RuO(CH₂CHCHCH₂)* dissociation into RuO* and CH₂CHCHCH₂* on Ru(101̄5) | harmonic transition-state theory on rev-vdW-DF2 (remark: this method missed its lab check on barriers; a bond is so stretched that an adsorbate may be little more than its pieces; the path may not begin at the reactant's pose; no saddle, as the path falls straight to the products) | log10 of the forward rate constant in s⁻¹ (200 °C) 10.5 | log10 of the forward rate constant in s⁻¹ (300 °C) 10.8 | log10 of the forward rate constant in s⁻¹ (400 °C) 11.0
surface reaction CH(a) → C(a) + H(a) on the Mo(110) facet | harmonic transition-state theory on optB88-vdW//rev-vdW-DF2 (remark: the same calculation in rev-vdW-DF2 missed its lab check on barriers) | log10 of the forward rate constant in s⁻¹ (200 °C) 1.6 | log10 of the forward rate constant in s⁻¹ (300 °C) 3.6 | log10 of the forward rate constant in s⁻¹ (400 °C) 5.0 | log10 of the backward rate constant in s⁻¹ (300 °C, per site at unit coverages) 3.5